We ran WC on orthorhombic MgO₄SnZn (No. 74) and found that its formation enthalpy is -2.0 eV atom⁻¹.

We ran optB86b-vdW on rhombohedral Al₅AsP₂Sb₂ (No. 160) and found that its CBM effective mass is 0.36 mₑ.

When trigonal AgH₆IrPb (No. 156) is calculated with PBEsol, the CBM effective mass is 0.63 mₑ.

We ran HSE06 on tetragonal AuInPd₂ (No. 123) and found that its formation enthalpy is -0.6 eV atom⁻¹.

When trigonal Al₂GaIn₃N₆ (No. 156) ((0001) in-plane biaxial strain of -2.4%) is calculated with r2SCAN, the ΔE vs. the undeformed cell is 16.02 meV per atom and the average in-plane stress (tensile positive) is -8.465 GPa.

When monoclinic AlAsB₃N₃ (No. 6) is calculated with SevenNet-l3i5 (machine-learned potential), the formation enthalpy is -0.6 eV atom⁻¹.

When tetragonal CuMo₂Rh (No. 123) (with the lattice vectors of Mo₂IrRh) is calculated with r2SCAN, the in-plane ρλ product is 7.351 10⁻¹⁶ Ω m² and the ρ_0λ along c is 7.638 10⁻¹⁶ Ω m².

When Lu2SiO5 (C2/c) is calculated with SevenNet-l3i5 (machine-learned potential), the lowest zone-center optical phonon frequency (negative if imaginary) is 74.73 cm^-1.